## SnSe containing 10^18.9 K atoms/cm³, grown at 475 °C and anion richness 1 (0 = anion-poor, 1 = anion-rich)
r2SCAN results
log10 p (cm^-3): 19.96
E$_A$ − E$_V$: 0.00177 eV
log10 of the number of compensating elementary charges per cm³: 13.64
μ − μ$_{sat}$: 0.0535 eV